DFT results

Crystal  Symmetry  System  Functional  Remark  Formation energy with Fermi level in mid gap [eV]
monoclinic Ca5 Mg1 Te6  C2/m  Li_Mg defect, in the growth that favours it most  r2SCAN+rVV10 with HSE06 band edges  -  -0.31
KSi2P3  C2/c  S on P's site, site 8f at 0.17 0.06 0.94, in the growth that favours it most  r2SCAN with HSE06 band edges  further charges may be stable  0.10
Ag2Ga2TeSe3  C2  Ga on Ag's site, in the growth that favours it most  r2SCAN+rVV10 with HSE06 band edges  further charges may be stable  1.13
orthorhombic Zn(NH3)CO3  Pna21  V_N defect, in equilibrium with the phases into which the crystal would decompose  r2SCAN+rVV10 with HSE06 band edges  -  3.14
La3CuO2S3  Pnma  N on O's site, site 4c at 0.23 0.25 0.99, in the growth that favours it most  r2SCAN with HSE06 band edges  further charges may be stable  2.10
SrZnSn(PO4)2  P-1  F on O's site, site 2i at 0.17 0.49 0.39, in the growth that favours it most  r2SCAN with HSE06 band edges  -  1.66
monoclinic C4H5AgN2  P21/c  P_N defect, site 4e at 0.34 0.75 0.36, in equilibrium with the phases into which the crystal would decompose  r2SCAN+rVV10 with HSE06 band edges  further charges may be stable  2.33
monoclinic Ag2 Cd1 Ge1 Se1 Te3  Cm  Cr_Ge defect, in the growth that favours it most  r2SCAN+rVV10 with HSE06 band edges  further charges may be stable  1.53